Simulation summary

- Rh_Pd substitutional defect in amorphous Pd80Si20, unweighted average over sites: r2SCAN (remark: not checked against measurements; a learned potential made the glass) substitution energy (against bulk Rh and bulk Pd) 0.33 eV
- Si(100)-(2×1), with one OH and one H on each dimer, and every OH on the same side of the row, band of the O-H stretch of OH bonded to Si (3 modes per cell) at the reacting site before the step O-H* + HfCl4 → O-HfCl3* + HCl, 1.2 nm² cell: rev-vdW-DF2 harmonic wavenumber (intensity-weighted mean) 3650 cm-1
- loss of one H atom from adsorbed CH3NCH2 to the Al/Ni-terminated NiAl(110) surface, leaving CH3NCH* and H*: optB88-vdW//rev-vdW-DF2 (remark: not checked against measurements) reaction energy (each species adsorbed separately) -0.01 eV
- C2H2(ads) → 2 CH(ads) on Ir(111) with 3.9 preadsorbed C atoms per nm², surface cell area 1.03 nm²: RPBE//rev-vdW-DF2 (remark: the search may have missed a lower arrangement of the layer; the barrier may be far too high, as the top wasn't joined to the reactant; any barrier to entering the layer is left out; no saddle, as the path falls straight to the products) energy of the proposed path's top relative to the gas-phase reactant -0.90 eV
- ZnF2(110) surface, reaction Zn(CH3)* + F* → Zn vacancy + ZnF(CH3)(g) at a top Zn atom (originally bonded to 5 F), 1.65 nm² surface cell: ωB97M-V//r2SCAN+rVV10 (remark: not checked against measurements) desorption energy of the etch product 2.33 eV
- 4H-SiC(000-1) with bilayer steps and an adsorbed H layer, reaction Al(CH3)3(g) + H* → Al(CH3)2* + CH4(g) (exchange with a surface group; the two bonds swap partners) at a surface Si atom at a step's edge, 2.62 nm² surface cell: rev-vdW-DF2//r2SCAN+rVV10 (remark: not checked against measurements) activation barrier (from the adsorbed state) 1.75 eV, transition-state energy (relative to the separated reactants) 1.08 eV, reverse barrier (from the adsorbed products) 1.39 eV, overall barrier (largest rise from any state to a later one, desorption included) 1.75 eV
- cubic In3AlAs4 (P-43m), P dopant on an In site (P_In), alloy with ordered site occupancies: r2SCAN+rVV10 with HSE06 band edges (remark: such peaks were too low in GaN) emission peak if radiative (hole capture at charge +1) 0.39 eV
- hydrolytic cleavage of the tin–oxygen bond of the SnO2 model compound Sn(OH)3-OSn(OH)3 by H3O⁺ in aqueous acid, 3 extra explicit H2O, [etchant] = 1 M, hydrolysis pathway: r2SCAN-D4/SMD//B3LYP-D4 (remark: this method missed its lab check; the change with temperature is unreliable; the metal has fewer neighbors than in many solids, so may react far more easily than its film; the metal may hold too few waters; ωB97M-V's barriers on metals are below measured ones; forms with a further bridge, which can be much lower, were left out) log10 of the Eyring rate per bond in s⁻¹ (80 °C, 1 mol/L of etchant) 5.8, log10 of the Eyring rate per bond in s⁻¹ (160 °C, 1 mol/L of etchant) 7.1
- the gas-phase dissociation InCl2(PH3) → InCl(PH3) + Cl: CCSD(T)//ωB97X-D3(BJ) (remark: not checked against measurements) bond dissociation energy at 0 K 2.03 eV
- [Ti(C7H5O2)(OH)3(H2O)2](aq), distorted octahedral, singlet, ligand bound by 1 carboxyl O; ligand, in any protonation state: benzoate: B3LYP-D4/C-PCM with no outer waters highest harmonic wavenumber 3827 cm-1
- H-covered Ge(001)-2×1, with its top layer of Si, band of the bend of SiH bonded to two Ge (the higher in wavenumber of 2 such; one mode per cell) at the reacting site after the step H* + H* → H2(g) (with both atoms from the first of two neighbouring top atoms that aren't dimerised (SiH-H and SiH-H); each site atom also has an outer H), 2.6 nm² cell: PBEsol (remark: the product may have lower forms) harmonic wavenumber 600 cm-1
- MoF6 + AlI3 → MoF5I + AlFI2 ligand-exchange transition state in the gas phase, step 1 of 2 on the singlet surface: ωB97X-V Al-F distance (bond that the reaction forms) 1.89 Å, Al-F Mayer bond order (bond that the reaction forms) 0.42
- splitting of CH3NH2* into CH3* and NH2* on the tetragonal MoSi2(112) surface with silicon as the outermost layer: rev-vdW-DF2 C-N distance in the transition state (breaking bond) 2.20 Å, magnitude of the transition state's imaginary frequency (rigid slab) 481 cm-1, net Bader charge on the adsorbate in the transition state -0.43 e, zero-point correction to the forward barrier -0.16 eV
- orthorhombic TiOsSi (Ima2), after r2SCAN structural relaxation, unit cell with c < a < b: r2SCAN+SOC product ρλ of resistivity and mean free path (constant mean free path, along a) 22.3 ×10⁻¹⁶ Ω m², product ρλ of resistivity and mean free path (constant mean free path, along b) 61.1 ×10⁻¹⁶ Ω m², product ρλ of resistivity and mean free path (constant mean free path, along c) 58.5 ×10⁻¹⁶ Ω m², product ρλ of resistivity and mean free path (constant mean free path, from the conductivity's mean over directions) 38.3 ×10⁻¹⁶ Ω m²
- reaction Ru(acac)3* → Ru(CH3C(O)CHC(CH2)O)(acac)2* + H* on Ru(0001) precovered with 1.3 acac per nm², 1.59 nm² cell, acac: acetylacetonate: harmonic transition-state theory on RPBE//rev-vdW-DF2 (remark: may be too fast, as any rise to the separated fragments isn't counted; the reactant is unbound in this method, so this means little) log10 of the forward rate constant in s⁻¹ (200 °C) 12.2, log10 of the forward rate constant in s⁻¹ (300 °C) 12.3, log10 of the forward rate constant in s⁻¹ (400 °C) 12.4
- gas-phase reaction Al(CH3)ClF → Al(CH3)F + Cl: r2SCAN-D4//PBE0-D3(BJ) (remark: not checked against measurements) reaction enthalpy at 298 K 492.8 kJ/mol
- amorphous Si3N4 with 4.3 NH2 and 4.3 NH per nm², inhibitor layer of ethanethiol (bound by EtSH + NH2* → C2H5S* + NH3), 1.16 nm² cell: HSE06-D3(BJ)//r2SCAN+rVV10 (remark: r2SCAN+rVV10 missed its lab check on layers' densities and losses; one patch of a glass that a learned potential made; the slab has a lower form; this layer may not form) saturation coverage (until sites run out or further molecules gain over 0.6 eV less than the first) 3.4 molecules per nm²
- the gas-phase dissociative ionization e⁻ + phenol → OPh + H⁺ + 2 e⁻: PBE0-D3(BJ)//ωB97X-D3(BJ) thermochemical threshold energy at 0 K 17.19 eV
- dissociation of aqueous [MnO3(OH)] into H⁺ and [MnO4]⁻: LC-ωPBE-D3(BJ)/SMD//B3LYP-D4 with no outer waters and a literature proton hydration energy (remark: the same calculation in ωB97M-V/SMD missed its lab check; the method's mean absolute error on like measurements is 4.1 log units) pKa at 25 °C -5.3
- an adlayer of CHC on Mo(321), 1.11 nm² cell: optB88-vdW//rev-vdW-DF2 (remark: a forced packing, past saturation) mean formation energy per adsorbate (11.7 per nm², against CH4(g) and H2(g)) 2.60 eV
- gas-phase reaction Si(CH3)2(N(CH3)2)2 + cyclo[CH2SiH2CH2SiH2] → Si(CH3)2(N(CH3)2)(CH2SiH2CH2SiH2N(CH3)2), second reactant: a molecular model of a carbosilane ring of two Si; surface modeled: a low-k organosilicate: ωB97X-D3(BJ) Si-N distance (broken bond, in the product) 4.78 Å, Si-N Mayer bond order (broken bond, in the product) 0.00, Si-C distance (new bond in the product) 1.87 Å, Si-C Mayer bond order (new bond in the product) 1.06, Si-N distance (new bond in the product) 1.73 Å, Si-N Mayer bond order (new bond in the product) 1.05
- CH3CHCH2 adsorbed on the nitrogen-terminated (10-11) face of epsilon-phase TaN: detailed balance with unit sticking on r2SCAN+rVV10//rev-vdW-DF2 (remark: the same calculation in rev-vdW-DF2 missed its lab check on binding energies) log10 of the desorption rate constant in s⁻¹ (200 °C) -7.0, log10 of the desorption rate constant in s⁻¹ (300 °C) -2.6, log10 of the desorption rate constant in s⁻¹ (400 °C) 0.4
- gaseous MoBr4, 10 Pa in 100 Pa of N2: ωB97M(2)//PBE0-D3(BJ) (remark: not checked against measurements; a ground state's spin is unsure) log10 of the equilibrium fraction of formula units that are monomers (100 °C) 0.0, log10 of the equilibrium fraction of formula units that are monomers (200 °C) 0.0, log10 of the equilibrium fraction of formula units that are monomers (300 °C) 0.0, log10 of the equilibrium fraction of formula units that are monomers (400 °C) 0.0
- FeSi-type CoSi, Cd dopant on a Co site (Cd_Co): PBEsol (remark: not checked against measurements) change in formation energy at a hydrostatic volume change of -1.5% 266 meV, change in formation energy at a hydrostatic volume change of +1.5% -258 meV, change in formation energy at -2% biaxial strain in the (001) plane 445 meV, change in formation energy at +2% biaxial strain in the (001) plane -404 meV, change in formation energy at -1% strain under uniaxial stress along [100] 78 meV, change in formation energy at +1% strain under uniaxial stress along [100] -75 meV
- tetragonal Hf2Si (I4/mcm), Cl dopant on a Si site (Cl_Si): PBEsol + defect scattering theory (remark: not checked against measurements) residual resistivity in the dilute limit (averaged over directions) 14.0 μΩ cm per at.%
- vacancy of Cl in free-standing monolayer ZrNCl (β): HSE06 (remark: such sites, shapes and spins missed their lab check) net spin moment (charge +1) 0.0 μB
- non-crystalline In–Ga–Zn oxide with [In]:[Ga]:[Zn] = 3:1:2, O atom (neighbours Zn at 1.97 Å (which has 4 O), Zn at 2.02 Å (4 O), In at 2.08 Å (5 O), Zn at 2.10 Å (5 O); 2.47 Å from the defect) at an O vacancy (charge +2; the missing O was bonded to 2 In and 2 Zn; nearest metals Zn at 2.1 Å, In at 2.4 Å, In at 2.5 Å, Zn at 2.5 Å and In at 3.2 Å), broadened by 1 eV, energy scale aligned to the experimental peak of ZnO: r2SCAN with a full core hole (remark: such values missed their lab check; a learned potential made the glass) onset of the O K-edge absorption (where the cross-section reaches 0.25 Mb) 531.52 eV, centroid of the O K-edge absorption (over 528 to 548 eV) 538.73 eV, peak energy of the O K-edge absorption (1st of 3 peaks) 533.9 eV, peak energy of the O K-edge absorption (2nd of 3 peaks) 538.2 eV, peak energy of the O K-edge absorption (3rd of 3 peaks) 544.6 eV
- gas-phase dissociative electron attachment e⁻ + GeEtCl → GeCl⁻ + C2H5: ωB97M-V//ωB97X-D3(BJ) (remark: not checked against measurements) thermochemical threshold energy at 0 K 1.31 eV
- Pca2_1 Hf0.5Zr0.5O2 (001) slab in vacuum (6 cation layers), P ∥ c, alternating Hf/Zr planes, 1×2 cell, 3 OH⁻ (+ face) and 3 H⁺ (− face) adsorbed per 53 Å²: r2SCAN on r2SCAN+rVV10 geometries (remark: not checked against measurements) energy of the crystal that it was cut from relative to the bulk monoclinic (P21/c) phase 55.3 meV per cation
- hexagonal Re (P63/mmc), slip by 1/3[-12-10] on the (10-10) plane, ε_⊥ = −3% (tension positive), energies as enthalpies at the resulting constant normal stress: RPBE on r2SCAN geometries (remark: not checked against measurements) unstable stacking fault energy (relaxed only along the normal) 1356 mJ/m²
- cubic RhAl (Pm-3m), random vacancies on the Al sublattice, Al-site fraction 12%, overall site fraction 6.1/100: PBEsol typical distance from Al to the nearest Al 2.91 Å, typical distance from Al to the nearest Rh 2.52 Å, typical distance from Rh to the nearest Rh 2.91 Å
- CH3CNC on Rh(111): RPBE//rev-vdW-DF2 (remark: the same calculation in rev-vdW-DF2 missed its lab check) formation energy (against CH4(g), NH3(g) and H2(g)) 4.99 eV